{"formula": "TlAcF4", "sg": "I41/amd", "xc": "r2SCAN", "mean Tl Bader volume [Å3]": 28.7, "mean Ac Bader volume [Å3]": 21.9, "mean F Bader volume [Å3]": 15.9}
{"formula": "SrRh3Sb2", "sg": "C2/m", "xc": "r2SCAN", "mean Sr Bader volume [Å3]": 17.7, "mean Rh Bader volume [Å3]": 19.9, "mean Sb Bader volume [Å3]": 21.8}
{"formula": "La2Ag3ZnIn4", "sg": "P-4m2", "xc": "r2SCAN", "mean La Bader volume [Å3]": 25.3, "mean Ag Bader volume [Å3]": 24.4, "mean Zn Bader volume [Å3]": 19.6, "mean In Bader volume [Å3]": 24.5}
{"formula": "Rb2LiUTe4", "sg": "P2/m", "xc": "r2SCAN+rVV10", "mean Rb Bader volume [Å3]": 29.9, "mean Li Bader volume [Å3]": 4.4, "mean U Bader volume [Å3]": 22.3, "mean Te Bader volume [Å3]": 50.4}